Simulation summary

At the r2SCAN meta-GGA level, Mo6AlSn [No. 200] shows a free-carrier plasma energy without interband screening of 4.84 eV, an energy of the lowest-lying plasmon of 21.21 eV, a fraction of incident sunlight absorbed by an opaque specimen of 38 %, a visible light transmittance of a 10 nm film of 13 % and an average interband dielectric loss factor ε″ over the 800–2500 nm band of 47.